Calculated properties

MoSSe, sheet, bilayer, 0° twist, Se atop S; DFT (PBEsol) (remark: doubtful); ionization energy: 6.09 eV